Calculated properties

dielectric-dependent r2SCAN hybrid on r2SCAN geometries gives Si-site Bi impurity at the Frank partial bounding an extrinsic stacking fault in Si in Fd-3m (Burgers vector 1/3⟨111⟩, line along ⟨110⟩, fault plane (111), core structure: 5/7 ring, with every atom fourfold, one defect per 15.4 Å of line) (remark: the same calculation in r2SCAN missed its lab check) a defect–dislocation interaction energy at defect charge q = +1, with attraction counted as positive of 0.76 eV.